cadmium chromium selenide spinel; HSE06; theoretical least direct gap: 1.64 eV; theoretical band gap with spin-orbit coupling: 1.12 eV [lab value: optical gap = 1.32 eV (spinel, 298 K, optical absorption edge), optical gap = 1.35 eV (spinel, 190 K, optical absorption edge)]
KLa2AuO5 (P4/mbm); HSE06; theoretical least direct gap: 3.81 eV; theoretical band gap with spin-orbit coupling: 3.71 eV